Computed values

When orthorhombic HfTaSi [Fmmm, #69] is calculated with PBE (remark: without LO-TO splitting), the highest-frequency Γ mode without LO–TO splitting is 382 cm^-1.
When orthorhombic MnCoNi2 [Pmmm, #47] is calculated with PET-OMat-S (machine-learned potential) (remark: not the ground state; without LO-TO splitting), the highest-frequency Γ mode without LO–TO splitting is 268 cm^-1.
When trigonal LaAl2Pb2 [P-3m1, #164] is calculated with PBE (remark: without LO-TO splitting), the highest-frequency Γ mode without LO–TO splitting is 237 cm^-1.
We ran PBEsol on rhombohedral ScInO3 [R3c, #161] (remark: without LO-TO splitting) and found that its highest-frequency Γ mode without LO–TO splitting is 629 cm^-1.
We ran PET-OMAD-S (machine-learned potential) on trigonal PtCuAl3 [P3m1, #156] (remark: without LO-TO splitting) and found that its highest-frequency Γ mode without LO–TO splitting is 362 cm^-1.
When orthorhombic PtAgCuZn [Pmm2, #25] is calculated with PBEsol (remark: without LO-TO splitting), the highest-frequency Γ mode without LO–TO splitting is 203 cm^-1.
When monoclinic Fe2PtNi [C2/m, #12] is calculated with PBE (remark: without LO-TO splitting), the highest-frequency Γ mode without LO–TO splitting is 245 cm^-1.
We ran MACE-MPA-0 (machine-learned potential) on AgCuAl2 [R3m] (remark: without LO-TO splitting) and found that its highest-frequency Γ mode without LO–TO splitting is 285 cm^-1.
When tetragonal MnFeTe2 [P-4m2, #115] is calculated with LDA (remark: without LO-TO splitting), the highest-frequency Γ mode without LO–TO splitting is 295 cm^-1.
We ran PBE on TaNbC [P3m1] (remark: without LO-TO splitting) and found that its highest-frequency Γ mode without LO–TO splitting is 634 cm^-1.
When orthorhombic CoNiAl2 [Pmc2_1, #26] is calculated with PBEsol (remark: without LO-TO splitting), the highest-frequency Γ mode without LO–TO splitting is 431 cm^-1.
We ran PBE on IrCoSi2 [P21] (remark: without LO-TO splitting) and found that its highest-frequency Γ mode without LO–TO splitting is 406 cm^-1.